Simulation summary

Heusler Au$_{2}$ZrIn [#225] by r2SCAN+rVV10 → mass density 13.02 g/cc, energy above the lowest-energy combination of other phases 16 meV/atom, E$_{coh}$ per atom 4.59 eV per atom, total density of states (TDOS) at E$_{F}$ 0.30 per eV per atom
Li1 Lu2 Ru1 [#225] by r2SCAN → mass density 9.84 g/cc, E$_{coh}$ per atom 4.46 eV per atom, total density of states (TDOS) at E$_{F}$ 0.61 per eV per atom
MgCd3Cl8 [P-3m1] by r2SCAN+rVV10 → mass density 3.71 g/cc, energy above the lowest-energy combination of other phases 7 meV/atom, E$_{coh}$ per atom 2.98 eV per atom
Hf1 Pt2 Y1 [#59] by r2SCAN+rVV10 → mass density 13.58 g/cc, energy above the lowest-energy combination of other phases 48 meV/atom, E$_{coh}$ per atom 7.04 eV per atom, total density of states (TDOS) at E$_{F}$ 0.61 per eV per atom
AgBiW$_{2}$O$_{8}$ (silver bismuth tungstate) [#82] by r2SCAN → mass density 8.34 g/cc, energy above the lowest-energy combination of other phases 11 meV/atom, E$_{coh}$ per atom 5.52 eV per atom
Bi1 Cl2 I1 [#12] by optB86b-vdW → mass density 4.80 g/cc, energy above the lowest-energy combination of other phases 5 meV/atom
Ba1 Cu1 Ra1 Si1 [#59] by r2SCAN → mass density 5.89 g/cc, energy above the lowest-energy combination of other phases 51 meV/atom, E$_{coh}$ per atom 3.25 eV per atom, total density of states (TDOS) at E$_{F}$ 0.48 per eV per atom
Li2TiMoO6 [R3] by r2SCAN+rVV10 → mass density 4.26 g/cc, energy above the lowest-energy combination of other phases 31 meV/atom, E$_{coh}$ per atom 5.74 eV per atom